* HfNb3C4 (Pm-3m): r2SCAN lowest optical-branch frequency at the BZ center (negative for an imaginary mode) 183.8 cm^-1